First-principles data

Task: estimate the rev-vdW-DF2 result for NbB2 (space group P6/mmm) (on the lattice of ZrB2).
Answer: D(E) averaged from about 0.2 eV below to about 0.2 eV above EF 0.426 states/eV per atom and average vF 7.156 10⁵ m/s

Task: estimate the PBE+D3 result for cubic K3Sb (space group Fm-3m).
Answer: wavenumber of the lowest-lying optical phonon at the Brillouin zone centre (negative if imaginary) 62.44 cm^-1